ordered Mg0.25Cd0.75S in R3m, No. 160, +0.8% uniaxial strain parallel to [0001] by DFT-PBEsol (remark: doubtful: the differences between the cells may be largely numerical noise or rounding) -> directional harmonic mean hole mass ⟨1/mh*⟩⁻¹ 0.372 m0
FeKSe2O8 in P321, No. 150 by PBE+U -> a-axis length 5.310 Å, lattice parameter c 8.164 Å
NbOCl3 (niobium oxide trichloride) in P-421m, No. 113, [100] axis strained by +3.6%, remaining dimensions unchanged by PET-OMat-S+D3(BJ) (machine-learned potential) -> E(ε) − E(0) 1.400 meV per atom, uniaxial stress (tension positive) 0.469 GPa
corundum (aluminium oxide), -2.4% biaxial strain parallel to (0001) by DFT-PBE -> a-axis length 4.693 Å, lattice parameter c 13.27 Å, density ρ 4.014 g/cm³, average nearest-neighbor distance 1.847 Å, shortest O nearest-neighbour distance 1.847 Å, distance from O to its farthest first-shell neighbor 1.969 Å; vs experiment: unstrained Al2O3 (corundum, R-3c): a = 4.75, c = 12.96 Å; unstrained Al2O3 (α (corundum), R-3c): density = 3.97 g/cm³ (298 K)
SrCaNi5Zn5 in Cmm2, +1.5% uniaxial strain along [100] by MACE-MPA-0 (machine-learned potential) -> volume per atom 16 Å³/atom
InB2P3 in R3, +2% biaxial strain in the (11-20) plane by MACE-MPA-0+D3(BJ) (machine-learned potential) -> E(ε) − E(0) 6.228 meV per atom, average of the two in-plane principal stresses (tension taken as positive) 3.029 GPa
PdPt3SiGe3 in Pm, No. 6 by DFT-PBEsol -> density ρ 12.32 g/cm³, average nearest-neighbor distance 2.465 Å, a-axis length 5.694 Å, unit-cell parameter b 3.644 Å, lattice parameter c 6.089 Å, angle β between the conventional lattice vectors a and c 90.17 degrees
BaTiO3 in Amm2, at 2.5 GPa by DFT-HSE06 -> calculated bandgap 3.4 eV; vs experiment: BaTiO3 (perovskite, P4mm) at ambient pressure: band gap = 3.3 eV (approximate)
Al3NiPt in P3m1, No. 156 by MACE-MPA-0 (machine-learned potential) (remark: without LO-TO splitting) -> top zone-centre optical mode 356 1/cm
ordered GaP0.25As0.5Sb0.25 in Cm, No. 8 by DFT-PBEsol -> heat of formation -0.3 eV per atom
ordered WSe0.25S1.75 in Cm, No. 8 by DFT-PBE (remark: doubtful) -> electron band mass 0.50 m0
ordered W0.5Mo0.5S1.75Se0.25 in P3m1, No. 156 by MACE-MPA-0+D3(BJ) (machine-learned potential) (remark: without LO-TO splitting) -> top zone-centre optical mode 483 1/cm
ordered Cd0.5Zn0.5Se in P3m1, No. 156 by DFT-PBE -> volume per atom 27 Å³/atom
Nb3Zr2N5 in R-3m, No. 166 by PET-OMAD-S (machine-learned potential) -> volume per atom 11 Å³/atom
ordered Mn3In0.5Ga0.5C in Fm-3m, No. 225, ferromagnetic by DFT-r2SCAN -> calculated bandgap 0.0 eV
MoNb3Si4 in Pm, No. 6 by DFT-PBE -> mean Nb-site bond distance (CN = 7) 2.654 Å
ordered Si2.5Ge0.5Sb4 in Pm, No. 6, +2% uniaxial strain parallel to [100] by DFT-PBEsol (remark: doubtful) -> density of states within about 0.4 eV of the Fermi energy 0.307 states/eV per atom
beta-Cu2HgI4 in I-42m, -2.4% uniaxial strain along [110] by GFN1-xTB (tight binding) -> directional harmonic mean hole mass ⟨1/mh*⟩⁻¹ 1.247 m0, E(ε) − E(0) 2.091 meV per atom, uniaxial stress (tension positive) -0.843 GPa
ordered Ba0.5Sr0.5Zr0.5Ti0.5O3 in F-43m, No. 216, +2% biaxial strain parallel to (001) by DFT-PBE -> E(ε) − E(0) 10.64 meV per atom, average of the two in-plane principal stresses (tension taken as positive) 5.995 GPa
Zr2V3W4Mo in Cmm2, +1% uniaxial strain along [010] by LAK -> density of states within about 0.2 eV of the Fermi energy 0.905 states/eV per atom
In7YN8 in P4/mmm, No. 123 by DFT (LDA) -> heat of formation -0.3 eV per atom
ordered GeS1.5Se0.5 in P3m1, No. 156 by DFT (LDA) (remark: doubtful: it includes the strain energy of another functional's geometry) -> heat of formation -0.3 eV per atom
VTa3O10 in Pm, No. 6 by revPBE -> calculated smallest direct gap 1.636 eV
ordered Ta0.5Nb0.5VO5 in Amm2, No. 38, +3% biaxial strain parallel to (001), zero out-of-plane strain by DFT-PBE -> E(ε) − E(0) 15.10 meV per atom, average of the two in-plane principal stresses (tension taken as positive) 5.249 GPa